DFT results

tetragonal Cr4ZnCuO8 (I-4m2), +1.2% isotropic strain within the (100) plane by PBEsol => net magnetic moment μ 0.01 Bohr magnetons per atom